First-principles data

1. ZrFeSn2 (P-4m2): DFT-r2SCAN energy of formation -0.28 eV/atom